DFT results

- hydroxylated low-cristobalite SiO2(101) with 4.9 non-geminal silanols per nm², etch step (*O)3Si(OH) + HF(g) + NH3(g) → (*O)3SiF + H2O(g) + NH3(g) (HF replacing OH, with NH3 as the proton's relay), surface area of 1.63 nm² per cell: HSE06-D3(BJ)//r2SCAN+rVV10 (remark: r2SCAN+rVV10 missed its lab check on barriers; a higher saddle may lie on the way; other bonds change too; the saddle covers only a later part of the step) intrinsic activation energy (relative to the adsorbed reactant) 1.19 eV, overall energy barrier, desorption included (largest energy rise from any state to any later state) 1.44 eV
- B2Ti (P6/mmm, no. 191), dissolved Ga, element-rich limits at μi = μi(pure element) or where a vacancy formation energy reaches zero, other compounds neglected: PBEsol on r2SCAN geometries (remark: the same calculation in r2SCAN missed its lab check; may not be converged with the cell's size; this route is in doubt) equilibrium activation energy Q for diffusion via Ti vacancies in the Ti-rich limit, measured from its lowest-energy site 13.84 eV, equilibrium Ea for Ti-vacancy-assisted diffusion from the ground-state site, B-rich 7.36 eV
- baddeleyite (O2Zr), technetium on the zirconium site, charge +2, spin 1/2, about C1 symmetry, nucleus: O with 1 Tc at 1.86 Å and 2 Zr at 2.26 to 2.29 Å, 1.86 Å from the atom with the most spin: HSE06 hybrid DFT site-projected net spin of p character (PAW sphere) 0.040 electrons
- wurtzite ZnO (P63mc), Au on Zn's site, net spin 1 μB at charge +2 and 0 μB at charge +1: HISS (remark: such values missed their lab check) vertical luminescence energy for conduction-band electron capture, initial defect charge +2 2.20 eV, vertical photoionization energy for hole emission from charge state +2 1.26 eV
- α-AlF3(01-12) at its sixfold site, reaction Al* + 3 F* + 2 HCOOH(g) → Al vacancy + AlF(HCOO)2(g) + 2 HF(g) at a top Al atom (originally bonded to 6 F), 1.92 nm² cell: HSE06-D3(BJ)//r2SCAN+rVV10 (remark: r2SCAN+rVV10 missed its lab check on which materials etch) ΔE_rxn per atom removed (overall reaction) 5.08 eV
- Al3Sc (Pm-3m, no. 221), L12 structure, equal triaxial tension: r2SCAN meta-GGA (remark: not checked against measurements; in r2SCAN an instability sets in before the peak) ideal hydrostatic tensile strength (first maximum of the true stress) 15.5 GPa, mean linear strain ε_eng at σ_peak 14 %, σ_ideal/(3B) 0.055
- organosilicate glass (SiCOH) with one methyl group to three Si (modelled as Si30C10O55H30), reaction Si-O + CH3OH → Si-OCH3 + H-O of one molecule with one Si-O bond, at one 1.6 Å bond picked as typical, with the attacked Si bonded to 4 O, and the leaving O to 2 Si at an angle of 147° to the bond, with the molecule beside it, before it reacts: r2SCAN+rVV10 (remark: the glass is a bond-switching model) net Bader charge of the silicon atom under attack 3.27 e, Bader charge q(O) of the leaving atom -1.64 e, partial charge (Bader) on the molecule's O -1.19 e, transferred-H Bader charge 0.62 e
- N2H4 on the TMM-covered Ru(0001) surface (2.9 TMM nm⁻²), 1.02 nm² cell, tmm: trimethylenemethane: rev-vdW-DF2 q_Bader(ads) 0.18 e, ΔΦ_ads -0.61 eV, wavenumber of the stiffest harmonic adsorbate mode 3373 cm-1